Calculated properties

| formula | symmetry | case | theory | largest lasting magnetic moment of any d shell in the paramagnetic regime [μ_B] | highest instantaneous on-site magnetic moment of the d electrons [μ_B] | ratio of the quasiparticle effective mass to the band mass |
|---|---|---|---|---|---|---|
| NiCo7 | I4/mmm, #139 | - | PBEsol+DMFT | 1.288 | 1.754 | 3.982 |
| Sn2AgPd2Au | P3m1, #156 | - | PBEsol+DMFT | 0.010 | 0.654 | 1.009 |
| MgNiGe2 | Cmcm | - | PBEsol+DMFT | 0.042 | 0.948 | 1.109 |
| Fe3Al2Ge | P-3m1 | on the lattice of Fe3Al2Si | PBEsol+DMFT | 0.327 | 1.641 | 1.456 |